Relaxed structures from a DFT study of the etch step CCl4(g) → CCl3 (on 2 Ta) + Cl (on 1 Ta), where the CCl3 is held only through its Cl, with no bond from its C to the surface (CCl4 breaking its C-Cl bond) on bare TaC(100)

They can include metastable forms and reference structures, such as a clean host or a free molecule. Learned potentials proposed many of the starting structures, and made any amorphous part.

A slab (52 C and 52 Ta atoms), relaxed in r2SCAN+rVV10 with the first 52 atoms held:
104
Lattice="11.3545 0 0 0 11.3545 0 0 0 25" pbc="T T F"
C 0 0 6
Ta 2.184 0.437 6
C 4.367 0.873 6
Ta 6.551 1.31 6
C 8.734 1.747 6
Ta 10.918 2.184 6
C 1.747 2.62 6
Ta 3.93 3.057 6
C 6.114 3.494 6
Ta 8.298 3.93 6
C 10.481 4.367 6
Ta 1.31 4.804 6
C 3.494 5.241 6
Ta 5.677 5.677 6
C 7.861 6.114 6
Ta 10.044 6.551 6
C 0.873 6.987 6
Ta 3.057 7.424 6
C 5.241 7.861 6
Ta 7.424 8.298 6
C 9.608 8.734 6
Ta 0.437 9.171 6
C 2.62 9.608 6
Ta 4.804 10.044 6
C 6.987 10.481 6
Ta 9.171 10.918 6
Ta 0 0 8.227
C 2.184 0.437 8.227
Ta 4.367 0.873 8.227
C 6.551 1.31 8.227
Ta 8.734 1.747 8.227
C 10.918 2.184 8.227
Ta 1.747 2.62 8.227
C 3.93 3.057 8.227
Ta 6.114 3.494 8.227
C 8.298 3.93 8.227
Ta 10.481 4.367 8.227
C 1.31 4.804 8.227
Ta 3.494 5.241 8.227
C 5.677 5.677 8.227
Ta 7.861 6.114 8.227
C 10.044 6.551 8.227
Ta 0.873 6.987 8.227
C 3.057 7.424 8.227
Ta 5.241 7.861 8.227
C 7.424 8.298 8.227
Ta 9.608 8.734 8.227
C 0.437 9.171 8.227
Ta 2.62 9.608 8.227
C 4.804 10.044 8.227
Ta 6.987 10.481 8.227
C 9.171 10.918 8.227
Ta 2.183 0.439 10.398
Ta 6.551 1.311 10.398
Ta 10.917 2.186 10.398
Ta 3.93 3.059 10.398
Ta 8.296 3.931 10.397
Ta 1.31 4.805 10.398
Ta 5.674 5.678 10.398
Ta 10.043 6.552 10.397
Ta 3.056 7.425 10.398
Ta 7.422 8.299 10.397
Ta 0.435 9.172 10.397
Ta 4.803 10.045 10.397
Ta 9.17 10.919 10.398
C -0.001 0.002 10.476
C 4.367 0.875 10.476
C 8.735 1.748 10.476
C 1.746 2.622 10.476
C 6.113 3.495 10.476
C 10.479 4.369 10.476
C 3.492 5.242 10.475
C 7.859 6.115 10.476
C 0.871 6.989 10.476
C 5.239 7.862 10.476
C 9.606 8.735 10.476
C 2.618 9.61 10.476
C 6.986 10.482 10.475
Ta 11.353 0 12.543
Ta 4.366 0.875 12.543
Ta 8.734 1.748 12.544
Ta 1.745 2.621 12.544
Ta 6.113 3.495 12.544
Ta 10.48 4.369 12.544
Ta 3.492 5.242 12.544
Ta 7.859 6.116 12.543
Ta 0.872 6.99 12.543
Ta 5.239 7.862 12.543
Ta 9.606 8.735 12.543
Ta 2.619 9.609 12.543
Ta 6.987 10.482 12.543
C 2.182 0.438 12.72
C 6.55 1.312 12.722
C 10.917 2.185 12.721
C 3.929 3.058 12.722
C 8.296 3.932 12.722
C 1.309 4.805 12.721
C 5.676 5.678 12.721
C 10.043 6.552 12.721
C 3.056 7.425 12.722
C 7.423 8.299 12.722
C 0.435 9.172 12.722
C 4.802 10.046 12.721
C 9.17 10.919 12.721

A slab (53 C, 4 Cl and 52 Ta atoms), relaxed in r2SCAN+rVV10 with the first 52 atoms held:
109
Lattice="11.3545 0 0 0 11.3545 0 0 0 25" pbc="T T F"
C 0 0 6
Ta 2.184 0.437 6
C 4.367 0.873 6
Ta 6.551 1.31 6
C 8.734 1.747 6
Ta 10.918 2.184 6
C 1.747 2.62 6
Ta 3.93 3.057 6
C 6.114 3.494 6
Ta 8.298 3.93 6
C 10.481 4.367 6
Ta 1.31 4.804 6
C 3.494 5.241 6
Ta 5.677 5.677 6
C 7.861 6.114 6
Ta 10.044 6.551 6
C 0.873 6.987 6
Ta 3.057 7.424 6
C 5.241 7.861 6
Ta 7.424 8.298 6
C 9.608 8.734 6
Ta 0.437 9.171 6
C 2.62 9.608 6
Ta 4.804 10.044 6
C 6.987 10.481 6
Ta 9.171 10.918 6
Ta 0 0 8.227
C 2.184 0.437 8.227
Ta 4.367 0.873 8.227
C 6.551 1.31 8.227
Ta 8.734 1.747 8.227
C 10.918 2.184 8.227
Ta 1.747 2.62 8.227
C 3.93 3.057 8.227
Ta 6.114 3.494 8.227
C 8.298 3.93 8.227
Ta 10.481 4.367 8.227
C 1.31 4.804 8.227
Ta 3.494 5.241 8.227
C 5.677 5.677 8.227
Ta 7.861 6.114 8.227
C 10.044 6.551 8.227
Ta 0.873 6.987 8.227
C 3.057 7.424 8.227
Ta 5.241 7.861 8.227
C 7.424 8.298 8.227
Ta 9.608 8.734 8.227
C 0.437 9.171 8.227
Ta 2.62 9.608 8.227
C 4.804 10.044 8.227
Ta 6.987 10.481 8.227
C 9.171 10.918 8.227
Ta 2.19 0.437 10.4
Ta 6.542 1.317 10.397
Ta 10.916 2.207 10.412
Ta 3.92 3.053 10.399
Ta 8.323 3.972 10.42
Ta 1.275 4.794 10.412
Ta 5.712 5.68 10.415
Ta 3.054 7.423 10.396
Ta 7.473 8.274 10.426
Ta 0.397 9.153 10.405
Ta 4.807 10.047 10.395
Ta 9.178 10.879 10.398
C 11.353 0.001 10.47
C 4.368 0.873 10.471
C 8.732 1.747 10.468
C 1.744 2.62 10.471
C 6.118 3.496 10.472
C 10.477 4.375 10.46
C 3.494 5.242 10.473
C 7.863 6.114 10.47
Ta 10.012 6.553 10.457
C 0.866 6.98 10.482
C 5.248 7.86 10.476
C 9.61 8.727 10.494
C 2.611 9.602 10.472
C 6.99 10.475 10.472
Ta 0.005 0.013 12.537
Ta 4.367 0.868 12.542
Ta 8.723 1.738 12.53
Ta 1.76 2.617 12.543
Ta 6.107 3.483 12.541
Ta 3.497 5.241 12.539
Ta 5.229 7.865 12.541
Ta 2.618 9.607 12.536
Ta 6.979 10.484 12.539
Ta 10.491 4.339 12.64
Ta 0.876 6.982 12.556
C 2.184 0.432 12.718
C 6.551 1.309 12.719
C 10.917 2.165 12.697
C 3.929 3.055 12.718
C 8.286 3.912 12.663
C 1.32 4.801 12.7
C 5.665 5.675 12.706
Ta 7.857 6.11 12.663
C 10.053 6.556 12.701
C 3.056 7.423 12.717
C 7.413 8.307 12.682
C 0.451 9.174 12.676
C 4.804 10.043 12.716
C 9.166 10.939 12.654
Ta 9.614 8.755 12.777
Cl 9.61 8.997 15.148
Cl 10.413 4.131 15.197
Cl 7.882 5.982 15.208
C 9.864 6.01 15.773
Cl 9.762 5.887 17.514

A slab (53 C, 4 Cl and 52 Ta atoms), relaxed in r2SCAN+rVV10 with the first 52 atoms held:
109
Lattice="11.3545 0 0 0 11.3545 0 0 0 25" pbc="T T F"
C 0 0 6
Ta 2.184 0.437 6
C 4.367 0.873 6
Ta 6.551 1.31 6
C 8.734 1.747 6
Ta 10.918 2.184 6
C 1.747 2.62 6
Ta 3.93 3.057 6
C 6.114 3.494 6
Ta 8.298 3.93 6
C 10.481 4.367 6
Ta 1.31 4.804 6
C 3.494 5.241 6
Ta 5.677 5.677 6
C 7.861 6.114 6
Ta 10.044 6.551 6
C 0.873 6.987 6
Ta 3.057 7.424 6
C 5.241 7.861 6
Ta 7.424 8.298 6
C 9.608 8.734 6
Ta 0.437 9.171 6
C 2.62 9.608 6
Ta 4.804 10.044 6
C 6.987 10.481 6
Ta 9.171 10.918 6
Ta 0 0 8.227
C 2.184 0.437 8.227
Ta 4.367 0.873 8.227
C 6.551 1.31 8.227
Ta 8.734 1.747 8.227
C 10.918 2.184 8.227
Ta 1.747 2.62 8.227
C 3.93 3.057 8.227
Ta 6.114 3.494 8.227
C 8.298 3.93 8.227
Ta 10.481 4.367 8.227
C 1.31 4.804 8.227
Ta 3.494 5.241 8.227
C 5.677 5.677 8.227
Ta 7.861 6.114 8.227
C 10.044 6.551 8.227
Ta 0.873 6.987 8.227
C 3.057 7.424 8.227
Ta 5.241 7.861 8.227
C 7.424 8.298 8.227
Ta 9.608 8.734 8.227
C 0.437 9.171 8.227
Ta 2.62 9.608 8.227
C 4.804 10.044 8.227
Ta 6.987 10.481 8.227
C 9.171 10.918 8.227
Ta 2.143 0.42 10.405
Ta 6.554 1.313 10.395
Ta 10.925 2.145 10.398
Ta 3.938 3.058 10.4
Ta 8.289 3.938 10.398
Ta 1.309 4.829 10.413
Ta 5.668 5.673 10.397
Ta 10.072 6.593 10.42
Ta 3.021 7.416 10.412
Ta 7.459 8.302 10.415
Ta 4.801 10.044 10.395
Ta 9.22 10.896 10.426
C 4.358 0.869 10.471
C 8.738 1.742 10.472
C 1.746 2.623 10.47
C 6.115 3.493 10.471
C 10.48 4.367 10.468
C 3.491 5.242 10.471
C 7.867 6.118 10.473
C 0.87 6.995 10.46
C 5.241 7.862 10.473
C 9.611 8.736 10.469
Ta 0.406 9.173 10.457
C 2.613 9.602 10.482
C 6.996 10.482 10.476
C 0.003 11.347 10.493
Ta 4.366 0.874 12.536
Ta 8.727 1.751 12.539
Ta 1.753 2.634 12.537
Ta 6.115 3.489 12.542
Ta 10.47 4.359 12.53
Ta 3.508 5.239 12.542
Ta 7.854 6.105 12.541
Ta 5.245 7.863 12.539
Ta 6.976 10.486 12.541
Ta 0.883 6.96 12.643
Ta 2.624 9.604 12.556
C 2.199 0.44 12.677
C 6.551 1.31 12.715
C 10.914 2.205 12.653
C 3.932 3.053 12.717
C 8.298 3.93 12.718
C 1.311 4.786 12.696
C 5.676 5.676 12.717
C 10.034 6.533 12.663
C 3.067 7.423 12.7
C 7.413 8.296 12.707
Ta 9.604 8.731 12.661
C 0.445 9.177 12.702
C 4.804 10.044 12.716
C 9.16 10.928 12.682
Ta 0.007 0.021 12.776
Cl -0.001 0.267 15.148
Cl 0.807 6.752 15.193
Cl 9.627 8.603 15.21
C 0.237 8.643 15.775
Cl 0.137 8.517 17.515

A slab (53 C, 4 Cl and 52 Ta atoms), relaxed in r2SCAN+rVV10 with the first 52 atoms held:
109
Lattice="11.3545 0 0 0 11.3545 0 0 0 25" pbc="T T F"
C 0 0 6
Ta 2.184 0.437 6
C 4.367 0.873 6
Ta 6.551 1.31 6
C 8.734 1.747 6
Ta 10.918 2.184 6
C 1.747 2.62 6
Ta 3.93 3.057 6
C 6.114 3.494 6
Ta 8.298 3.93 6
C 10.481 4.367 6
Ta 1.31 4.804 6
C 3.494 5.241 6
Ta 5.677 5.677 6
C 7.861 6.114 6
Ta 10.044 6.551 6
C 0.873 6.987 6
Ta 3.057 7.424 6
C 5.241 7.861 6
Ta 7.424 8.298 6
C 9.608 8.734 6
Ta 0.437 9.171 6
C 2.62 9.608 6
Ta 4.804 10.044 6
C 6.987 10.481 6
Ta 9.171 10.918 6
Ta 0 0 8.227
C 2.184 0.437 8.227
Ta 4.367 0.873 8.227
C 6.551 1.31 8.227
Ta 8.734 1.747 8.227
C 10.918 2.184 8.227
Ta 1.747 2.62 8.227
C 3.93 3.057 8.227
Ta 6.114 3.494 8.227
C 8.298 3.93 8.227
Ta 10.481 4.367 8.227
C 1.31 4.804 8.227
Ta 3.494 5.241 8.227
C 5.677 5.677 8.227
Ta 7.861 6.114 8.227
C 10.044 6.551 8.227
Ta 0.873 6.987 8.227
C 3.057 7.424 8.227
Ta 5.241 7.861 8.227
C 7.424 8.298 8.227
Ta 9.608 8.734 8.227
C 0.437 9.171 8.227
Ta 2.62 9.608 8.227
C 4.804 10.044 8.227
Ta 6.987 10.481 8.227
C 9.171 10.918 8.227
Ta 2.135 0.46 10.425
Ta 6.554 1.312 10.396
Ta 3.896 3.052 10.415
Ta 8.333 3.94 10.412
Ta 1.286 4.761 10.419
Ta 5.688 5.68 10.399
Ta 10.046 6.528 10.412
Ta 3.066 7.416 10.397
Ta 7.417 8.296 10.4
Ta 0.429 9.211 10.399
Ta 4.8 10.04 10.395
Ta 9.211 10.935 10.405
C 11.352 0.007 10.493
C 4.359 0.872 10.476
C 8.742 1.753 10.481
Ta 10.95 2.18 10.455
C 1.744 2.619 10.469
C 6.114 3.492 10.473
C 10.485 4.36 10.46
C 3.49 5.237 10.472
C 7.864 6.113 10.472
C 0.875 6.987 10.468
C 5.24 7.86 10.471
C 9.609 8.733 10.471
C 2.617 9.613 10.472
C 6.996 10.486 10.472
Ta 4.379 0.869 12.54
Ta 6.11 3.492 12.539
Ta 3.5 5.251 12.541
Ta 7.849 6.116 12.543
Ta 0.884 6.996 12.53
Ta 5.241 7.865 12.542
Ta 9.602 8.722 12.537
Ta 2.629 9.603 12.539
Ta 6.988 10.481 12.536
Ta 8.732 1.752 12.555
Ta 10.474 4.395 12.64
C 2.195 0.427 12.683
C 6.552 1.31 12.716
C 10.909 2.179 12.701
Ta 1.751 2.623 12.663
C 3.942 3.059 12.707
C 8.288 3.932 12.7
C 1.321 4.822 12.663
C 5.679 5.679 12.718
C 10.044 6.569 12.697
C 3.057 7.425 12.718
C 7.424 8.302 12.717
C 0.441 9.15 12.653
C 4.804 10.045 12.716
C 9.156 10.915 12.675
Ta 11.348 11.334 12.776
Cl -0.001 11.093 15.147
Cl 1.726 2.753 15.209
Cl 10.556 4.608 15.197
C 11.101 2.732 15.776
Cl 11.208 2.862 17.517
